Task: estimate the HSE06 result for a pair made of a Zr substitutional on Al and a Mg substitutional on Al in w-aluminium nitride (charge -1, spin 1/2, about Cs symmetry, nucleus: Al with 4 N at 1.86 to 1.91 Å, 3.3 Å from the atom with the most spin, mean of 2 alike) (remark: the isotropic part lacks core polarization).
Answer: principal ²⁷Al hyperfine coupling of smallest magnitude 9.68 MHz, aluminum-27 A-tensor principal value ranked second by magnitude 10.6 MHz and principal ²⁷Al hyperfine coupling of largest magnitude 13.7 MHz